Computed values

1. amorphous SiO2 with 4.1 OH per nm², etch step (*O)3Si(OH) + H2O(g) → (*O)2Si(OH)2 + *OH (H2O breaking the Si-O back bond), at a site where one Si atom starts bonded to O at 1.59, O at 1.61, O at 1.64, O at 1.65 Å, 1.45 nm² cell: rev-vdW-DF2//r²SCAN+rVV10 (remark: r2SCAN+rVV10 missed its lab check on barriers; a higher saddle may lie on the way; one patch of a glass that a learned potential made; one site of one small amorphous model; the surface is metastable, as it has a lower form) Ea from the adsorbed state 1.57 eV, energy of the transition state relative to the isolated reactants 0.85 eV, reverse activation energy 1.92 eV
2. alpha-Ga2O3 [R-3c], Mo_Ga, charge +3: DFT (PBEsol) Mo-O bond length (3 nearest O atoms) 1.81 Å, spring constant along the Mo–O axis for each of the 3 nearest O atoms 20.0 eV/Å², d(Mo–O) for the 4th–6th nearest O atoms 2.04 Å, k_stretch(Mo–O) for the 4th–6th nearest O 3.8 eV/Å²
3. CH3CH(CH3)C(CH3)CH3 adsorbed on Ru/Si-terminated CsCl-type RuSi(110): optB88-vdW//rev-vdW-DF2 (remark: the same calculation in rev-vdW-DF2 missed its lab check) formation energy (reference species: CH4(g), H2(g)) 3.32 eV
4. amorphous In-Ga-Zn oxide (In:Ga:Zn = 3:2:1), In atom (bonded to 6 O at 2.11 to 2.23 Å), defect-free, quenched sample 2: r2SCAN meta-GGA (remark: such values missed their lab check, which had only other elements; a learned potential made the glass) C_Q(¹¹⁵In) -121 MHz, quadrupole asymmetry parameter η 0.67
5. zinc-blende InP, W_In, charge +1, 2 unpaired electrons, no free-carrier scattering, 1e20 defects/cm³: PBEsol (partly with r²SCAN force constants) + T-matrix and Boltzmann transport (remark: the same calculation in r2SCAN missed its lab check on dopants that give free carriers; the defect's scattering is probably a little low; leaves out scattering by the defect's spin or reorientation) κph at T = 200 K 37.8 W m⁻¹ K⁻¹, κph at T = 400 K 20.4 W m⁻¹ K⁻¹, κph at T = 600 K 13.4 W m⁻¹ K⁻¹
6. amorphous 4:2:3 indium-gallium-zinc oxide, O atom (bonded to 1 Ga and 2 Zn; 2.65 Å from the defect) at interstitial H (charge +1; as a hydroxyl; nearest metals Zn at 2.4 Å, Zn at 2.5 Å, Ga at 2.6 Å, In at 2.7 Å and In at 2.8 Å): r2SCAN meta-GGA (remark: such values missed their lab check; a learned potential made the glass) ¹⁷O C_Q 4.33 MHz, quadrupole asymmetry parameter η 0.86
7. gas-phase reaction HF + Si(OH)3(Si(OH)3) → SiH(OH)3 + SiF(OH)3, second reactant: a molecular model of an oxygen vacancy, which is an Si-Si bond; surface modeled: silica: transition-state theory with Eckart tunneling on PW6B95-D3(BJ)//ωB97X-D3(BJ) (remark: not checked against measurements) log10(k∞/cm³ molecule⁻¹ s⁻¹) at 100 °C -27.8, log10(k∞/cm³ molecule⁻¹ s⁻¹) at 200 °C -24.8, log10(k∞/cm³ molecule⁻¹ s⁻¹) at 300 °C -22.9, log10(k∞/cm³ molecule⁻¹ s⁻¹) at 400 °C -21.5
8. amorphous 3:1:1 indium-gallium-zinc oxide, Zn atom (bonded to 4 O; 3.29 Å from the defect) at an O vacancy (charge 0; the missing O was bonded to 1 In and 3 Zn; nearest metals In at 1.2 Å, Zn at 2.0 Å, Zn at 2.4 Å, Zn at 2.8 Å and Zn at 3.3 Å): r2SCAN meta-GGA (remark: not checked against measurements; a learned potential made the glass; with the core hole its sign may differ) initial-state chemical shift of the Zn 1s binding energy from its mean in the defect-free film 0.15 eV, initial-state ΔBE(Zn 1s) vs. the same atom without the defect 0.17 eV
9. a-Al2O3 with a surface OH coverage of 7.2 per nm², reaction [C6H6N]* + MoOCl4 → Cl* + [C6H6N]MoOCl3 at a full inhibitor layer of aniline (bound by aniline + OH* → C6H6N* + H2O; 4.5 per nm²), 1.11 nm² cell: HSE06-D3(BJ)//r²SCAN+rVV10 (remark: not checked against measurements; in the adsorbed product the ligand only bridges to the surface; its electronic state is in doubt; one patch of a glass that a learned potential made; the slab has a lower form) reaction energy before product desorption, relative to the separated reactants 2.08 eV
10. amorphous 3:1:2 indium-gallium-zinc oxide, O atom (bonded to 2 In and 1 Ga; 3.92 Å from the defect) at interstitial H (charge -1; as a hydroxyl; nearest metals In at 2.6 Å, In at 2.7 Å, In at 3.0 Å, In at 3.0 Å and In at 3.1 Å): HSE06 on r²SCAN geometries (remark: such values missed their lab check; a learned potential made the glass; the structure isn't a minimum in HSE06; it may ionize in a larger cell; metals trap two of the electrons, and in HSE06 such forms are almost never as stable as charge +1; includes a lasting rearrangement of the glass) ¹⁷O C_Q 6.07 MHz
11. reaction Ti(CH3C(CH2)CH3)(N(CH3)2)2Cl* → Ti(N(CH3)2)2Cl* + CH3C(CH2)CH3* on Al-terminated Al3Ti(110): harmonic transition-state theory on rev-vdW-DF2 (remark: this method missed its lab check on barriers) log10 of the rate constant of the forward reaction in s⁻¹ at 200 °C 8.6, log10 of the rate constant of the forward reaction in s⁻¹ at 300 °C 9.6, log10 of the rate constant of the forward reaction in s⁻¹ at 400 °C 10.3, log10(k_rev/s⁻¹) at 300 °C, per site at unit coverages 2.6
12. beta-Si3N4, Si_N, in its lowest form at each charge: HSE06 hybrid DFT (remark: not checked against measurements) lowest diagonal component of the elastic dipole tensor in its principal axes, for charge state -1 and a Fermi level at the valence band edge (positive if it swells the crystal) 3.7 eV, intermediate principal component of the defect elastic dipole in charge state -1, Fermi energy at the valence-band maximum, positive for a defect that expands the host 23.2 eV, highest elastic dipole principal value for the defect with charge -1, Fermi level at the top of the valence band (expansion positive) 30.6 eV
13. cubic SrTiO3 [Pm-3m], cubic perovskite structure, in tension along [100], other stresses relaxed: r2SCAN meta-GGA (remark: in r2SCAN the structure is unstable, or nearly so, even before it's strained) transverse strain along [010] at 1% tensile strain -0.2 %, transverse strain along [010] at 2.5% tensile strain -0.6 %, transverse strain along [010] at 5% tensile strain -1.1 %, transverse strain along [010] at 7.5% tensile strain -1.5 %, transverse strain along [010] at 10% tensile strain -1.9 %, transverse strain along [010] at 12.5% tensile strain -2.3 %
14. GaSb [F-43m], Frank partial of vacancy type, Burgers vector 1/3⟨111⟩, line along ⟨110⟩, fault plane (111), lowest core structure found, dipole array with cores 18 Å apart: dielectric-dependent r²SCAN hybrid on r²SCAN geometries (remark: the same calculation in HSE06 missed its lab check) topmost filled level over both cores, measured from the top of the bulk valence band, at a bulk gap of 0.7 eV 0.05 eV, LUMO energy above the bulk valence-band edge, both cores considered, with a bulk bandgap of 0.7 eV 0.59 eV
15. a-InGaZnO4 (low density, 4.75 g/cc), O atom (neighbours In at 2.07 Å (which has 5 O), In at 2.18 Å (4 O), In at 2.25 Å (5 O), In at 2.44 Å (6 O); 3.7 Å from the defect) at interstitial H (charge -1; as H on metal; nearest metals In at 1.7 Å, Zn at 3.2 Å, Ga at 3.4 Å, Ga at 3.7 Å and Zn at 3.8 Å): r2SCAN meta-GGA (remark: not checked against measurements; a learned potential made the glass; usually not the lowest form at this charge; without the cell's charged background, about 0.2 eV higher per unit of positive charge; with the core hole its sign may differ) initial-state chemical shift of the O 1s binding energy from its mean in the defect-free film -0.21 eV, initial-state ΔBE(O 1s) vs. the same atom without the defect -0.40 eV
16. boron–sodium neutral-atom pair in isolation, lowest electronic state found: scalar-relativistic r²SCAN HOMO energy at 0.6 Å -3.86 eV, HOMO energy at 0.7 Å -3.61 eV, HOMO energy at 0.8 Å -3.83 eV, HOMO energy at 0.9 Å -4.06 eV, HOMO energy at 1 Å -4.22 eV, HOMO energy at 1.1 Å -4.25 eV
17. amorphous GaZnO_x (Ga/Zn = 1/5), O atom (bonded to 4 Zn at 1.92 to 1.97 Å), defect-free, quenched sample 2: HSE06 on r²SCAN geometries (remark: such values missed their lab check; a learned potential made the glass; the sign means little, as η is near 1) ¹⁷O C_Q 1.60 MHz
18. hydrogen–iodine neutral-atom pair in isolation, lowest electronic state found, relative to the separate atoms: scalar-relativistic LDA (remark: not checked against measurements) interatomic potential at 1.2 Å -0.585 eV, interatomic potential at 1.3 Å -2.347 eV
19. amorphous GaZnO_x (Ga/Zn = 1/1), O atom (bonded to 3 Ga and 1 Zn at 1.89 to 2.01 Å), defect-free, quenched sample 2: r2SCAN meta-GGA (remark: such values missed their lab check; a learned potential made the glass) ¹⁷O C_Q 2.77 MHz, quadrupole asymmetry parameter η 0.84
20. F⁻ formation from gaseous MgF(NH2) by electron-induced ion-pair dissociation, leaving Mg(NH2)⁺: PBE0-D3(BJ)//ωB97X-D3(BJ) (remark: not checked against measurements) thermochemical threshold at 0 K 9.81 eV
21. wz-GaN with a cation-site B concentration of 16.7%, (0001) film at 0% biaxial strain, one quasi-random Ga40B8N48 cell: r²SCAN+rVV10 (remark: not checked against measurements; functionals disagree widely) square of the thickness-mode electromechanical coupling factor kt 0.0 %
22. a free-standing (112) film of 8 cation layers cut from tetragonal (P42/nmc) Hf0.5Zr0.5O2, indexed on a 3.6 × 3.6 × 5.2 Å cell, Hf and Zr in alternate planes, with 1 HF taken up on each face per 37 Å² cell: r²SCAN+rVV10 (remark: the same calculation in HSE06 missed its lab check; it may have no barrier to the lower form; sensitive to the arrangement of H; only metastable; the k-mesh can miss a band edge) IE from the bulk valence band edge (higher-E_vac face) 8.73 eV, ionisation energy from the bulk band edge (face with the lower vacuum level) 8.63 eV
23. monoclinic Hf0.5Zr0.5O2, space group P21/c, with Y on 9.38% and P on 9.38% of cation sites, stress-free, one quasi-random Hf13Zr13Y3P3O64 cell: DFT-LDA (remark: not checked against measurements; a more distorted form of the stress-free monoclinic phase is lower) shortest cell edge in the pseudocubic setting 5.044 Å, intermediate-length cell edge in the pseudocubic setting 5.137 Å, length of the longest pseudocubic cell edge 5.272 Å
24. vapor-phase oxidative addition (OA) step RhCl(PF3) + NH3 → RhH(NH2)Cl(PF3): PBE0-D3(BJ)//ωB97X-D3(BJ) (remark: the same calculation in ωB97M-V missed its lab check on activation energies) enthalpy of activation at 298 K (singlet pathway, from separated reactants) 4.9 kJ/mol